{"formula": "gas-phase reaction AlH2(iPr-amd) → AlH2 + iPr-amd", "case": "iPr-amd: N,N'-diisopropylacetamidinate", "xc": "ωB97M-V//PBE0-D3(BJ)", "remark": "not checked against measurements", "reaction enthalpy ΔrH at T = 298 K [kJ/mol]": 515.0}
{"formula": "protonolysis reaction IrF6 + HN(CH3)2 → Ir(N(CH3)2)F5 + HF in the gas phase", "xc": "r2SCAN-D4//ωB97X-D3(BJ)", "remark": "the same calculation in ωB97M-V missed its lab check on transition metals' reaction enthalpies; spin-contaminated; strong spin-orbit coupling is left out", "enthalpy change of the reaction at 298 K [kJ/mol]": -145.6}
{"formula": "gas-phase reaction Co(Me-amd)2 → Co(Me-amd)(CH3) + CH3NCNCH3", "case": "Me-amd: N,N'-dimethylacetamidinate", "xc": "RPBE//PBE0-D3(BJ)", "remark": "not checked against measurements; a ground state's spin is unsure", "reaction enthalpy ΔrH at T = 298 K [kJ/mol]": 156.7}
{"formula": "gas-phase reaction Ge(vinyl)4 → GeH(vinyl)3 + C2H2", "xc": "r2SCAN-D4//PBE0-D3(BJ)", "remark": "not checked against measurements", "reaction enthalpy ΔHr at T = 298 K [kJ/mol]": 175.9}
{"formula": "gas-phase oxidative addition RhCp(CO) + H2O → RhHCp(OH)(CO)", "xc": "PW6B95-D3(BJ)//ωB97X-D3(BJ)", "remark": "the same calculation in ωB97M-V missed its lab check on transition metals' reaction enthalpies", "enthalpy change of the reaction at 298 K [kJ/mol]": -32.2}
{"formula": "gas-phase reaction Sn(iPr)4 → SnH(iPr)3 + propene", "xc": "ωB97M(2)//PBE0-D3(BJ)", "remark": "not checked against measurements", "reaction enthalpy ΔHr at T = 298 K [kJ/mol]": 94.1}
{"formula": "gas-phase reaction AlH3 → AlH + H2", "xc": "PBE0-D3(BJ)", "remark": "not checked against measurements", "reaction enthalpy ΔHr at T = 298 K [kJ/mol]": 128.7, "reaction entropy at 298 K and 1 bar [J/(mol K)]": 111}
{"formula": "gas-phase reaction AlEtCl2 → AlHCl2 + C2H4", "xc": "PBE0-D3(BJ)", "remark": "not checked against measurements", "reaction enthalpy ΔHr at T = 298 K [kJ/mol]": 144.6, "reaction entropy at 298 K and 1 bar [J/(mol K)]": 140}
{"formula": "the gas-phase reaction RuOF3 → RuOF2 + F", "xc": "RPBE//PBE0-D3(BJ)", "remark": "not checked against measurements; a ground state's spin is unsure", "reaction enthalpy ΔrH at T = 298 K [kJ/mol]": 314.7}
{"formula": "gas-phase reaction Sn(dmamp)2 + HF → SnF(dmamp) + Hdmamp", "case": "dmamp: 1-dimethylamino-2-methyl-2-propoxo", "xc": "r2SCAN-D4//PBE0-D3(BJ)", "remark": "not checked against measurements", "reaction enthalpy ΔHr at T = 298 K [kJ/mol]": -24.3}
{"formula": "the gas-phase reaction TaBr5 + H2S → TaBr4(SH) + HBr", "xc": "ωB97M-V//PBE0-D3(BJ)", "remark": "not checked against measurements", "reaction enthalpy ΔHr at T = 298 K [kJ/mol]": 22.7, "free energy change ΔG for the reaction at 298 K, 1 bar [kJ/mol]": 22, "free energy change ΔG for the reaction at 500 K, 1 bar [kJ/mol]": 21, "free energy change ΔG for the reaction at 700 K, 1 bar [kJ/mol]": 19}
{"formula": "the gas-phase reaction BH2OH → BHO + H2", "xc": "ωB97M(2)//PBE0-D3(BJ)", "remark": "not checked against measurements", "reaction enthalpy ΔrH at T = 298 K [kJ/mol]": 41.4}
{"formula": "gas-phase reaction Al(CH3CH(CH3)O)(CH3)2 + Si(OH)(NH2)3 → Al(CH3CH(CH3)O)(OSi(NH2)3)(CH3) + CH4", "case": "second reactant: a molecular model of a silanol on nitride; surface modeled: silicon nitride", "xc": "r2SCAN-D4//ωB97X-D3(BJ)", "remark": "not checked against measurements; the new group bends back onto the metal, which a surface may not allow", "enthalpy change of the reaction at 298 K [kJ/mol]": -211.3}
{"formula": "gas-phase H2 activation by Ni(PF3)3 through oxidative addition to yield NiH2(PF3)3", "xc": "r2SCAN-D4//ωB97X-D3(BJ)", "remark": "the same calculation in ωB97M-V missed its lab check on transition metals' reaction enthalpies; a species has a lower, rearranged form", "enthalpy change of the reaction at 298 K [kJ/mol]": -22.1}
{"formula": "gas-phase insertion MoH2Cp2 + SiCl2 → MoH(SiHCl2)Cp2", "xc": "PW6B95-D3(BJ)//ωB97X-D3(BJ)", "remark": "the same calculation in ωB97M-V missed its lab check on transition metals' reaction enthalpies", "enthalpy change of the reaction at 298 K [kJ/mol]": -220.2}
{"formula": "gas-phase reaction Ti(N(CH3)2)4 + Si(OH)(NH2)3 → Ti(OSi(NH2)3)(N(CH3)2)3 + HN(CH3)2", "case": "second reactant: a molecular model of a silanol on nitride; surface modeled: silicon nitride", "xc": "r2SCAN-D4//ωB97X-D3(BJ)", "remark": "not checked against measurements", "enthalpy change of the reaction at 298 K [kJ/mol]": -83.1}
{"formula": "the gas-phase reaction MoCl5 + HF → MoFCl4 + HCl", "xc": "ωB97M-V//PBE0-D3(BJ)", "remark": "not checked against measurements", "reaction enthalpy ΔHr at T = 298 K [kJ/mol]": -16.4, "free energy change ΔG for the reaction at 298 K, 1 bar [kJ/mol]": -19, "free energy change ΔG for the reaction at 500 K, 1 bar [kJ/mol]": -22, "free energy change ΔG for the reaction at 700 K, 1 bar [kJ/mol]": -24}
{"formula": "gas-phase reaction WF5 + SiH4 → WHF4 + SiH3F", "xc": "CCSD(T)//PBE0-D3(BJ)", "remark": "not checked against measurements", "reaction enthalpy ΔHr at T = 298 K [kJ/mol]": -31.5}
{"formula": "the gas-phase addition OsO4 + SiH4 → OsH(O)3(SiH3O)", "xc": "ωB97M-V//ωB97X-D3(BJ)", "remark": "not checked against measurements; a species has a lower, rearranged form", "enthalpy change of the reaction at 298 K [kJ/mol]": -15.9, "Gibbs free energy change for the reaction at 100 °C and 1 bar [kJ/mol]": 25.8, "Gibbs free energy change for the reaction at 200 °C and 1 bar [kJ/mol]": 37.6, "Gibbs free energy change for the reaction at 300 °C and 1 bar [kJ/mol]": 49.3, "Gibbs free energy change for the reaction at 400 °C and 1 bar [kJ/mol]": 61.0}
{"formula": "the gas-phase reaction BH3 → BH + H2", "xc": "RPBE//PBE0-D3(BJ)", "remark": "not checked against measurements", "reaction enthalpy ΔrH at T = 298 K [kJ/mol]": 346.3}
{"formula": "the gas-phase reaction HfCl4 + cyclo[OSiH2OSiH2OSiH2OSiH2] → Hf(OSiH2OSiH2OSiH2OSiH2Cl)Cl3", "case": "second reactant: a molecular model of a siloxane ring of four Si; surface modeled: silica", "xc": "r2SCAN-D4//ωB97X-D3(BJ)", "remark": "not checked against measurements; the new group bends back onto the metal, which a surface may not allow", "enthalpy change of the reaction at 298 K [kJ/mol]": -18.7}
{"formula": "the gas-phase reaction Rh(MeCp)(CO)2 + NH3 → Rh(NH2)(CO)2 + MeCpH", "xc": "CCSD(T)//PBE0-D3(BJ)", "remark": "not checked against measurements", "reaction enthalpy ΔHr at T = 298 K [kJ/mol]": 190.9}
{"formula": "the gas-phase silylation WH2Cp2 + Si2H6 → WH(SiH3)Cp2 + SiH4", "xc": "PBE0-D3(BJ)//ωB97X-D3(BJ)", "remark": "not checked against measurements", "enthalpy change of the reaction at 298 K [kJ/mol]": -30.9}
{"formula": "gas-phase protolysis Ir(EtCp)(cod) + HI → Ir(cod)I + EtCpH", "case": "EtCpH: 1-ethylcyclopentadiene, cod: 1,5-cyclooctadiene", "xc": "PBE0-D3(BJ)//ωB97X-D3(BJ)", "remark": "the same calculation in ωB97M-V missed its lab check on transition metals' reaction enthalpies", "enthalpy change of the reaction at 298 K [kJ/mol]": 77.6}
{"formula": "bimolecular gas-phase abstraction step H + YCl3 → YCl2 + HCl", "xc": "PW6B95-D3(BJ)//ωB97X-D3(BJ)", "remark": "the same calculation in ωB97M-V missed its lab check on transition metals' reaction enthalpies", "enthalpy change of the reaction at 298 K [kJ/mol]": 80.2}
{"formula": "gas-phase reaction Ti(N(CH3)2)3Cp → Ti(N(CH3)2)2Cp + N(CH3)2", "xc": "RPBE//PBE0-D3(BJ)", "remark": "not checked against measurements", "reaction enthalpy ΔrH at T = 298 K [kJ/mol]": 218.8}
{"formula": "gas-phase reaction AlHI2 → AlHI + I", "xc": "ωB97M-V//PBE0-D3(BJ)", "remark": "not checked against measurements", "reaction enthalpy ΔrH at T = 298 K [kJ/mol]": 332.2}
{"formula": "gas-phase reaction Mg(OtBu)2 → Mg(OH)(OtBu) + Me2C=CH2", "xc": "r2SCAN-D4//PBE0-D3(BJ)", "remark": "not checked against measurements", "reaction enthalpy ΔHr at T = 298 K [kJ/mol]": 62.4}
{"formula": "gas-phase reaction SiCl(CH3)3 + cyclo[OSiH2OSiH2OSiH2OSiH2] → Si(CH3)3(OSiH2OSiH2OSiH2OSiH2Cl)", "case": "second reactant: a molecular model of a siloxane ring of four Si; surface modeled: silica", "xc": "ωB97M-V//ωB97X-D3(BJ)", "remark": "not checked against measurements", "enthalpy change of the reaction at 298 K [kJ/mol]": -9.0, "Gibbs free energy change for the reaction at 100 °C and 1 bar [kJ/mol]": 51.0, "Gibbs free energy change for the reaction at 200 °C and 1 bar [kJ/mol]": 68.5, "Gibbs free energy change for the reaction at 300 °C and 1 bar [kJ/mol]": 85.9, "Gibbs free energy change for the reaction at 400 °C and 1 bar [kJ/mol]": 103.3}
{"formula": "gas-phase reaction Zn(C2H5)I → Zn(C2H5) + I", "xc": "rev-vdW-DF2//PBE0-D3(BJ)", "remark": "not checked against measurements", "reaction enthalpy ΔrH at T = 298 K [kJ/mol]": 312.1}
{"formula": "gas-phase reaction between SiH3N(CH3)2 and SiCl2 yielding the insertion product CH3N(CH3)SiH2SiHCl2", "xc": "PW6B95-D3(BJ)//ωB97X-D3(BJ)", "enthalpy change of the reaction at 298 K [kJ/mol]": -139.0}
{"formula": "bimolecular gas-phase abstraction step O + AlH(CH3)2 → Al(CH3)2 + OH", "xc": "r2SCAN-D4//ωB97X-D3(BJ)", "enthalpy change of the reaction at 298 K [kJ/mol]": -93.9}